DFT results

We ran vdW-DF on ordered Al0.5Ga0.5P0.5As0.5 in Pmc21 and found that its ΔH_mix relative to Al2PAs (Pmc21) and Ga2PAs (Pmc21) is 1.769 meV atom⁻¹.

When La2HfZrO7 in Imma is calculated with revPBE (remark: doubtful), the hole effective mass (harmonic mean over directions) is 0.793 m0.